Task: estimate the PBEsol ΔSCF on r2SCAN+rVV10 geometries result for an O atom (bonded to H and C, and to La of the surface; donating an H bond to O) of intact adsorbed MeOH on bare hexagonal La2O3(0001) surface (coverage 0.83 per nm²) (remark: not checked against measurements; at best metastable, as a reacted form is lower; a little less sure, as it converged slowly).
Answer: O 1s XPS chemical shift referenced to gaseous methanol (O bonded to H and C) -2.08 eV

Q: What does optB88-vdW//rev-vdW-DF2 give for Cl loss from adsorbed Al(CH3)2Cl to give Al(CH3)2* and Cl* on the Al/Co termination of CoAl(110) after preadsorption of 6.6 CO/nm² (0.91 nm² cell) (remark: the same calculation in rev-vdW-DF2 missed its lab check on clean surfaces' barriers; any barrier to entering the layer is left out)?
A: The transition-state energy referenced to the vapour-phase reactant is -0.48 eV.

Task: estimate the binary-encounter-Bethe (BEB) theory on Hartree-Fock orbitals with an ωB97M-V threshold result for gaseous FeI2(CO) (name: carbonyldiiodoiron) (remark: not checked against measurements; its ionization threshold is unsure).
Answer: electron-impact total ionization cross section (TICS) at 10 eV 0.0352 Å²

Task: estimate the HSE06 result for the (S(O)–V(O)) defect complex in β-gallia (C2/m, #12) (on the O site with 3 Ga neighbours at a mean 1.91 Å and the O site with 4 Ga neighbours at a mean 2.01 Å, net spin 1 μB at charge +3 and 0 μB at charge +2) (remark: one charge is never the lowest (negative U); the same atoms are lower as another defect; the pair isn't bound at some charges; such values missed their lab check).
Answer: photoluminescence linewidth at 0 K for recombination of a conduction-band electron with the defect in charge state +3 0.61 eV

Task: estimate the r2SCAN+rVV10 result for a slab model of the monoclinic HfO2 (-111) surface (P21/c, free-standing, 5 cation layers) (with 1 HF taken up on each face per 44 Å² cell) (remark: not checked against measurements; sensitive to the arrangement of H; the k-mesh can miss a band edge).
Answer: ionisation energy I (mean of top and bottom faces) 6.94 eV and E_ea averaged over the two sides 2.23 eV

Q: What does r2SCAN give for Cr(i) in Ta (tantalum metal) (Im-3m, #229)?
A: The net Bader charge of chromium is -0.71 e, the magnetic moment on the Cr atom is 0 μB, the relaxation volume ΔV_rel is 18.0 Å^3 and the d_min(Cr-Ta) is 2.22 Å.

Q: What does r2SCAN+rVV10 give for amorphous GeSe2 (over 5 cells of 102 atoms) (remark: a learned potential made the glass)?
A: The density is 4.17 g/cm³.

Task: estimate the r2SCAN+rVV10 result for a Si atom (in C6H18ClGaSbSi2; bonded to 3 C and Sb; one of 2 alike) of the adsorbed product of the step O-GaCl2* + Sb(SiMe3)3 → O-GaCl(Sb(SiMe3)2)* + SiMe3Cl (earlier: GaCl3 monomer binds at O-H and loses Cl as HCl) on hydroxylated α-cristobalite SiO2(101) (single silanols, 4.9 OH/nm²) (coverage 0.61 per nm²) (remark: the product may have lower forms).
Answer: shortest Si–C bond length 1.86 Å, distance from Si to its farthest bonded C neighbor 1.87 Å, r(Si-Sb) 2.61 Å and perpendicular height above the outermost heavy atom of the adsorbate-free substrate 2.6 Å

Q: What does transition-state theory with Eckart tunneling on r2SCAN-D4//ωB97X-D3(BJ) give for the gas-phase reaction CpMo(CO)2(CH2CHCH2) + BCl3 → CpMo(CO)2Cl + BCl2CH2CHCH2 (remark: not checked against measurements)?
A: The log10 of the bimolecular rate constant in cm³/(molecule·s) at 100 °C (high-pressure limit) is -24.4, the log10 of the bimolecular rate constant in cm³/(molecule·s) at 200 °C (high-pressure limit) is -22.5, the log10 of the bimolecular rate constant in cm³/(molecule·s) at 300 °C (high-pressure limit) is -21.3 and the log10 of the bimolecular rate constant in cm³/(molecule·s) at 400 °C (high-pressure limit) is -20.4.

Q: What does r2SCAN+rVV10//rev-vdW-DF2 give for CF3C(O)CC(CF)O(ads) → CC(O)CC(CF3)O(ads) + F(ads) on Al/Cu-terminated θ-CuAl2(101) (remark: the same calculation in rev-vdW-DF2 missed its lab check)?
A: The reaction barrier measured from the adsorbed reactant is 0.23 eV.

Task: estimate the ωB97M-V//ωB97X-D3(BJ) result for the pre-reaction complex of the gas-phase ligand exchange NbH2Cl3 + SiH4 → NbH3Cl2 + SiH3Cl (singlet) (remark: not checked against measurements).
Answer: relative enthalpy at 298 K (vs. separated reactants) -9.3 kJ/mol

Task: estimate the LC-ωPBE-D3(BJ)/SMD//B3LYP-D4 result for the aqueous cleavage of the Si-O bond of Si-OH at a corner of the cage Si4O6, whose other corners bear H (a cluster model of SiO2) by OH⁻ (3 further explicit waters, etchant at 1 mol/L, associative path) (remark: this method missed its lab check).
Answer: Gibbs energy change ΔG for forming the prereaction complex from the separated reactants at 25 °C -29.9 kJ/mol, Gibbs energy change at 25 °C on going from the separated reactants to transition state 1 (Si-O formation accompanied by 2 H transfers) 32.7 kJ/mol, free-energy difference at 25 °C (first intermediate, an adduct, minus separated reactants) -23.0 kJ/mol, free energy of the second transition state (Si-O bond formation with 2 hydrogen transfers) with respect to the isolated reactants at 25 °C 23.4 kJ/mol, G_rel of intermediate 2 (adduct, 25 °C, reference: reactants at infinite separation) -2.7 kJ/mol and free energy of the third transition state (Si-O bond breaking) with respect to the isolated reactants at 25 °C -0.9 kJ/mol

Q: What does r2SCAN+rVV10//rev-vdW-DF2 give for the splitting of SiICH2CHCH2* into CH2CHCH2* and SiI* on the (010) face of NiSi terminated by nickel and silicon (b the shortest axis, c the longest) (remark: the same calculation in rev-vdW-DF2 missed its lab check; the saddle has no imaginary mode on a rigid slab; the barrier may be too low, as DFT didn't follow the whole path)?
A: The reaction barrier measured from the adsorbed reactant is 1.19 eV.

Task: estimate the PBEsol on r2SCAN geometries result for Ga(Ti) in Ti2CN (I41/amd, #141) (an ordered alloy) (remark: not checked against measurements).
Answer: defect formation energy of dissolved Ga, chemical potentials fixed by bulk Ga and bulk Ti 4.67 eV

Q: What does r2SCAN on HSE06 geometries give for Pd on Zn's site in wurtzite ZnO (P63mc) (charge 0, spin 1, about Cs symmetry, nucleus: Zn with 4 O at 1.96 to 1.99 Å, 3.12 Å from the atom with the most spin, mean of 2 alike) (remark: the isotropic part lacks core polarization)?
A: The isotropic hyperfine coupling constant of ⁶⁷Zn is -2.06 MHz and the b(⁶⁷Zn) (hyperfine convention A∥ = a + 2b) is -0.23 MHz.

Q: What does B3LYP-D4/C-PCM with no outer waters give for [Cd(C10H12N2O8)(H2O)]²⁻(aq) (distorted pentagonal bipyramidal, singlet, ligand bound by 2 amine N and 4 carboxyl O; ligand, in any protonation state: ethylenediaminetetraacetate)?
A: The highest vibrational wavenumber in the harmonic approximation is 3824 cm-1.

Q: What does r2SCAN give for Si diffusion along the (21-31) twin boundary in hcp Ru (remark: this method missed its lab check)?
A: The relative energy of substitutional Si, referenced to the most stable Si state there is 0.00 eV, the energy of the Si_Ru–V_Ru pair relative to the most stable Si state there is 1.41 eV and the energy of interstitial or interstitialcy Si above the most favourable Si configuration there is 0.41 eV.

Task: estimate the LC-ωPBE-D3(BJ)/SMD//B3LYP-D4 result for the aqueous cleavage of the Ti-N bond of TiF3-NH2 (a cluster model of the oxidised surface of a nitride of Ti) by HCl (3 further explicit waters, etchant at 1 mol/L, its parts already together, a path on which the metal first binds the new group) (remark: this method missed its lab check; the change with temperature is unreliable; the metal has fewer neighbors than in many solids, so may react far more easily than its film; the metal may hold too few waters; ωB97M-V's barriers on metals are below measured ones).
Answer: log₁₀(k_TST/s⁻¹) per bond (80 °C, [preassociated etchant] = 1 M) 3.2

Q: What does PBEsol ΔSCF on HSE06 geometries give for an O atom (bonded to 2 Al at 1.79 to 1.98 Å and 1 Zr at 2.04 Å; 4.8 Å from the defect's centre; 0.2 Å into the amorphous Al2O3 from the interface) at an O vacancy (charge 0; 0.9 Å into the amorphous Al2O3 from the interface) in a stack of amorphous Al2O3 capped with amorphous ZrO2 (remark: atoms' shifts narrowly missed their lab check; one small model of the interface; includes a wider rearrangement of the stack)?
A: The O 1s CLS vs. the same atom with the defect absent is 0.13 eV, the initial-state contribution to the O 1s core-level shift relative to the same atom without the defect is 0.15 eV and the contribution of final-state screening to the oxygen 1s XPS shift compared with the same atom without the defect is -0.02 eV.

Task: estimate the rev-vdW-DF2 result for the band of the O-H stretch of weakly hydrogen-bonded OH bonded to Si (6 modes per cell) at the reacting site after the step O-H* + MoO2Cl2 → O-MoO2Cl* + HCl on 4H-SiC(0001) surface with each topmost Si atom terminated by one OH group (1.0 nm² cell) (remark: an idealized termination; the product may have lower forms).
Answer: intensity-weighted average harmonic wavenumber 3543 cm-1

Task: estimate the HSE06 result for C(In) in InAl3P4 (P-43m, #215) (an ordered alloy) (remark: a charge may not be stable; this method missed its lab check on levels).
Answer: ZPL (h⁺ capture at q = 0) 1.71 eV, d_FC (hole capture, initial charge state 0) 0.88 eV, average phonon energy ⟨ħω⟩ for hole trapping at a defect of charge 0 24 meV, lower-bound estimate of the Huang–Rhys parameter S for hole trapping in charge state 0 36.9, classical barrier ΔE_b for non-radiative hole capture in the 0 charge state 0.20 eV and peak emission energy E_em for hole capture at charge 0 (if radiative) 0.83 eV

Q: What does PBEsol on r2SCAN+rVV10 geometries give for a short-circuited ZrB2(0001)/ZrO2(001)/ZrB2(0001) capacitor with a polar Pca2_1 film and Zr-terminated electrodes (8 cation planes thick, AlB2-type ZrB2 strained to fit the film, abrupt single-domain model, polarization counted from cubic fluorite) (remark: the same calculation in HSE06 missed its lab check; the film became distorted at an interface)?
A: The φ_Bn at the interface where P points from the electrode into the film is 0.75 eV, the Schottky barrier for electrons Φ_Bn (P toward the contact) is 0.33 eV, the φ_Bp at the interface where P points from the electrode into the film is 3.07 eV and the hole barrier Φ_h at the interface with positive bound polarization charge is 3.49 eV.

Q: What does ωB97M-V//ωB97X-D3(BJ) give for the gas-phase protolysis Rh(CH2CHCHCH2)Cp + CH3CH2OH → Rh(CH2CHCHCH2)(CH3CH2O) + CpH (remark: this method missed its lab check on transition metals' reaction enthalpies)?
A: The ΔH_rxn at 298 K is 178.1 kJ/mol, the reaction Gibbs free energy (T = 100 °C, p = 1 bar) is 173.9 kJ/mol, the reaction Gibbs free energy (T = 200 °C, p = 1 bar) is 173.5 kJ/mol, the reaction Gibbs free energy (T = 300 °C, p = 1 bar) is 173.3 kJ/mol and the reaction Gibbs free energy (T = 400 °C, p = 1 bar) is 173.2 kJ/mol.

Q: What does r2SCAN ΔSCF on r2SCAN+rVV10 geometries give for a surface Ti atom (bonded to 6 O; 1.5 Å below the adsorbate-free surface's top heavy atom; Ti-O 1.83 to 2.18 Å) beside intact adsorbed ZrCl4 on hydroxylated (001) face of anatase-phase TiO2 bearing 4.7 terminal OH groups per square nanometer (coverage 0.78 per nm²) (remark: its lab check passed, but had no case like this; the real surface's full reconstruction is left out; less sure for a transition metal in a compound)?
A: The initial-state term of ΔE_B(Ti 2p3/2) relative to the substrate line is -0.01 eV.

Q: What does r2SCAN give for an In atom (bonded to 6 O; to 5 O without the defect; 3.82 Å from the defect) at interstitial H (charge -1; as H on metal; nearest metals Ga at 1.8 Å, In at 2.1 Å, In at 2.3 Å, In at 3.0 Å and Ga at 3.3 Å) in non-crystalline In-Ga oxide of metal composition In:Ga = 1:1 (remark: not checked against measurements; a learned potential made the glass; usually not the lowest form at this charge; without the cell's charged background, about 0.2 eV higher per unit of positive charge; with the core hole its sign may differ)?
A: The initial-state chemical shift of the In 1s binding energy from its mean in the defect-free film is 0.14 eV and the initial-state contribution to the In 1s binding energy shift, referenced to the same atom with no defect present is -0.27 eV.

Task: estimate the optB86b-vdW on r2SCAN geometries result for interstitial Ag (Ag(i)) diffusion in Hf (hafnium) (P63/mmc, #194) (remark: the same calculation in r2SCAN missed its lab check).
Answer: maximum saddle-point energy along the path, referenced to the guest atom on a substitutional site 3.34 eV

Q: What does r2SCAN+rVV10 give for NbCl5 adsorbed on bare CoSi2(111), ending in a Si-Co-Si trilayer (coverage 0.91 per nm², intact) (remark: partly dissociated, with a bond stretched by over 18%; at best metastable, as a reacted form is lower in r2SCAN+rVV10)?
A: The total Bader charge summed over the adsorbate atoms, net of nuclear charge is -1.56 e, the ΔWF on adsorption is 0.20 eV and the absolute value of the Hirshfeld magnetic moment on the adsorbate is 0.73 μB.

Q: What does RPBE give for Ni on Ti's site next to a vacancy of Ti in α-Ti (P63/mmc) (in the lowest form on its migration path)?
A: The m_loc (solute) is 0.0 μB and the total magnetization change on defect formation is 0.0 μB.

Q: What does harmonic transition-state theory on optB88-vdW//rev-vdW-DF2 give for the dissociation of adsorbed HCHO into adsorbed CH2 and O on PF3-precovered Ir(111) (2.9 PF3 per nm²) (1.03 nm² cell) (remark: the same calculation in rev-vdW-DF2 missed its lab check on clean surfaces' barriers; an adsorbed state may be short-lived)?
A: The base-10 logarithm of the per-site reverse rate constant in s⁻¹ at 300 °C and unit coverages is 3.5.

Q: What does RPBE ΔSCF on r2SCAN+rVV10 geometries give for an N atom (in NH; bonded to H, and to 3 Cu of the surface) of the adsorbed product of the step NH2* → NH* + H* (earlier: NH2 is adsorbed alone) on pristine copper (111) substrate (coverage 1.14 per nm²) (remark: not checked against measurements; the product may have lower forms)?
A: The XPS chemical shift of N 1s vs. N bonded to 3 H in NH3(g) (adsorbate-free surface work function added) is -4.46 eV.

Q: What does r2SCAN give for K(i) in cubic gallium(III) phosphide (remark: this charge state isn't settled)?
A: The distance between K and its nearest neighbor P in the -1 charge state is 2.68 Å.

Q: What does r2SCAN+rVV10//rev-vdW-DF2 give for the reaction Rh(hfac)(CO)2* + O* → Rh(hfac)(CO)* + CO2* on Rh(100) (hfac: hexafluoroacetylacetonate) (remark: this method puts whole depositions too far uphill)?
A: The ΔE_rxn (species adsorbed separately) is 0.61 eV.